Calculated properties

| Compound | Space group | System | Method | Remark | Electron work function [eV] |
|---|---|---|---|---|---|
| Zr4CrZn3 | #123 | (110)-oriented surface, 11.6 Å film | GGA-PBEsol | - | 4.12 |
| Pt2PdGe4 | R-3m | (11-20) surface, 9.9 Å film | GGA-PBEsol | - | 4.72 |
| Au7CuAl2 | #139 | (100)-oriented surface, 6.2 Å film | r²SCAN | - | 4.67 |
| Ca4In2O | #141 | (001)-oriented surface, 20.5 Å film | vdW-DF-cx | - | 2.62 |
| MgCo3Al2 | - | (110) surface slab, about 8 Å thick, with Ga for the outermost Al | HSE | doubtful | 4.01 |
| ScHfRhCo | F-43m | (110) surface, 6.7 Å film | HISS | doubtful | 4.09 |
| Ta6Mo | - | (10-11) surface slab, about 8 Å thick ({653} on the underlying cubic axes), with Nb for the outermost Ta | HSE12s | - | 3.87 |
| Ti2CoIn | #12 | (110)-oriented surface, 9.0 Å film | HSE | - | 3.21 |
| HfPd2Cu | #139 | (100)-oriented surface, 5.9 Å film | HISS+SOC | - | 4.20 |
| SrPdAs | #194 | (11-20)-oriented surface, 6.4 Å film | HISS | - | 3.35 |
| SrLa5Ag6 | #65 | (010)-oriented surface, 8.0 Å film | r²SCAN+SOC | - | 2.91 |
| MgScCuZn | #216 | (110)-oriented surface, 4.5 Å film | GGA-PBEsol | - | 3.99 |
| FeNb2S6 | #12 | ultrathin sheet, 2 layers | HSE | doubtful: the cells may be in different spin or electronic states, so their differences needn't come from the stated change | 5.66 |
| Pt5Ag6 | #12 | (100)-oriented surface, 9.1 Å film | r²SCAN | - | 5.25 |
| strontium monogermanide | - | (001) surface slab, about 10 Å thick, with Ba for the outermost Sr | GGA-PBEsol | - | 2.55 |
| Ta2Nb9 | C2/m | (001) surface, 18.6 Å film | GGA-PBEsol | - | 3.93 |
| LaPdGe2 | Cmcm | (001) surface, 6.6 Å film | HISS | - | 3.88 |
| Ba2AgO4 | #139 | (001)-oriented surface, 12.9 Å film | HSE12s | - | 3.71 |
| L12 TiCo3 | #221 | (311)-oriented surface, 5.3 Å film | r²SCAN+rVV10 | doubtful | 4.20 |
| AuCu5 | #65 | (100)-oriented surface, 11.0 Å film | r²SCAN+D3(BJ)+SOC | - | 4.69 |
| MgY2S3 | - | (100) surface slab, about 8 Å thick ({110} on the underlying cubic axes), with La for the outermost Y | GGA-PBEsol | - | 2.33 |
| Fe4Co3 | - | (001) surface slab, about 10 Å thick ({100} on the underlying cubic axes), with Ru for the outermost Fe | GGA-PBEsol | - | 4.87 |
| SrMg2Y | #123 | (110)-oriented surface, 13.9 Å film | GGA-PBEsol | - | 3.26 |
| Si3C | Cmcm | (001) surface, 5.0 Å film | GGA-PBEsol | - | 4.74 |
| SrZn2InGa | #107 | (100)-oriented surface, 4.4 Å film | HSE | - | 3.41 |
| Ni4GeSi | #31 | (100)-oriented surface, 5.6 Å film | LDA | - | 4.98 |
| Ta3Pd | #65 | (100)-oriented surface, 3.4 Å film | r²SCAN | - | 4.32 |
| BaSr2Zn | P4/mmm | (110) surface, 11.2 Å film | r²SCAN | - | 2.49 |
| Ag5Al2 | #139 | (110)-oriented surface, 10.8 Å film | SOGGA | - | 4.44 |
| Sr2RhGa | #160 | (11-20)-oriented surface, 10.7 Å film | r²SCAN | - | 2.84 |
| NiAuIn2 | #164 | (11-20)-oriented surface, 8.3 Å film | AM05 | - | 4.01 |
| FePt5 | #189 | (10-10)-oriented surface, 16.5 Å film | GGA-PBEsol | - | 5.32 |